{"compound": "K2(HCO3)F·H2O", "space_group": "P21/m", "method": "DFT-r2SCAN", "r2SCAN gap without the coupling [eV]": 5.58}
{"compound": "ZnGe2F6", "space_group": "C2/c", "method": "DFT-r2SCAN", "r2SCAN gap without the coupling [eV]": 4.53}